Ir2LaSi (Cmcm, no. 63) | r2SCAN meta-GGA | volume: 19 Å3/atom
FeKAsO4 (R-3, no. 148), transition: Néel | r2SCAN+U fit to orders | Weiss temperature θ from a fit to spin-configuration energies: 62 K | magnon bandwidth from energy mapping: 23 meV | spin-wave velocity vsw from exchange constants fitted to different magnetic orders: 1.7 km/s
ordered CoTe0.5Se0.5 (P-6m2, no. 187) | r2SCAN+rVV10 | ΔEf: -0.1 eV atom⁻¹
HgPt2Sm2 (P4/mbm, no. 127), element: H | r2SCAN meta-GGA | avg. E_bind of H inserted into the host: 0.12 eV
Pd3KTe3 (Immm, no. 71) | r2SCAN+rVV10 | volume: 27 Å3/atom
Pb2MnNbO6 (P1) | r2SCAN+rVV10 | ΔEf: -2.1 eV atom⁻¹
NaBaH3 (Pm-3m) | r2SCAN meta-GGA | volume: 15 Å3/atom
orthorhombic RhLaO3 | DD-r2SCANH with spin-orbit coupling | energy by which the lowest direct gap exceeds the band gap with the DD-r2SCANH functional: 0.00 eV